Computed values

Within DFT-PBEsol, NaLi2MoF6 (R-3) (+3% uniaxial strain along [0001], other dimensions held) is found to have a largest spin moment on one atom of 1.929 μB, an energy relative to the unstrained cell of 3.431 meV/atom and a uniaxial stress, positive in tension of 3.015 GPa.